Calculated properties

- cinnabar-type HgSe in P3221: r2SCAN+rVV10 net magnetic moment 0.0 μB/atom